Calculated properties

At the r2SCAN with half a core hole level, an O atom (neighbours Ga at 1.80 Å (which has 4 O), Ga at 1.83 Å (4 O), In at 2.22 Å (4 O); 3.0 Å from the defect) at an O vacancy (charge 0; the missing O was bonded to 1 In and 3 Ga; nearest metals In at 1.8 Å, Ga at 1.9 Å, Ga at 2.3 Å, Ga at 2.3 Å and Ga at 3.2 Å) in amorphous InGaO_x (In/Ga = 1/2) (broadening width 1 eV, energies corrected to reproduce the experimental peak in ZnO) (remark: not checked against measurements; a learned potential made the glass) shows an O K-edge absorption intensity at the top of peak 1 of 4 (as a cross section) of 0.75 Mb, an O K-edge XAS peak cross-section (peak 2 of 4) of 1.12 Mb, an O K-edge XANES intensity at the top of peak 3 of 4 (as a cross section) of 1.10 Mb and an O K-edge XAS peak cross-section (peak 4 of 4) of 0.52 Mb.
According to CCSD(T)//ωB97X-D3(BJ), the gas-phase dissociative ionization e⁻ + SiF(OMe)3 → SiF(OMe)2 + OCH3⁺ (rearranged) + 2 e⁻ (remark: not checked against measurements) has a thermodynamic energy threshold E$_{thr}$ at 0 K of 12.58 eV.
At the DFT (r2SCAN) level, Hf on W's site in W (Pm-3n) (the lowest of the inequivalent sites) shows a Bader charge on Hf of 1.33 e, a Hf magnetic moment of 0 μ_B, a relaxation volume ΔV$_{rel}$ of 3.8 Å3 and a minimum Hf-W distance of 2.59 Å.
At the PBEsol on HSE06 geometries level, a $\mathrm{B_{Ga}}$-$\mathrm{Be_{Ga}}$ pair in wurtzite GaN (P6$_{3}$mc) (charge 0, spin 1/2, about Cs symmetry, nucleus: Ga with 4 N at 1.94 to 2.00 Å, 2.81 Å from the atom with the most spin) shows a ⁶⁹Ga nuclear quadrupole coupling eQV_zz/h of -7.61 MHz and a N↑ − N↓ in the atom's Voronoi cell of -0.001 electrons.